## Cs2NaInH6 (Fm-3m, No. 225)
r2SCAN meta-GGA results
volume per atom: 17 Å3/atom

## Pb2CdS3 (Immm)
DFT (PBEsol) results
isotropic aggregate VS: 1.935 km s⁻¹
Debye temperature derived from elastic moduli: 224.5 K

## LaZn5P (P4/mmm, No. 123)
optB88-vdW results
near-Fermi-level density of states (DOS, window half-width ≈ 0.2 eV): 0.589 states/eV per atom

## Mg2SSe (P-4m2, No. 115), (100)-plane biaxial strain: +1.5%
r2SCAN meta-GGA results
frequency of the lowest Γ-point optical mode (negative values denote imaginary frequencies): 108.1 1/cm
lattice thermal conductivity at room temperature, averaged over x, y and z: 20.49 W m⁻¹ K⁻¹
lattice contribution to the thermal conductivity normal to the c axis at room temperature: 21.99 W m⁻¹ K⁻¹
κL,c(300 K): 17.48 W m⁻¹ K⁻¹
orientation-averaged phonon thermal conductivity at room temperature for isotopically pure material: 21.95 W m⁻¹ K⁻¹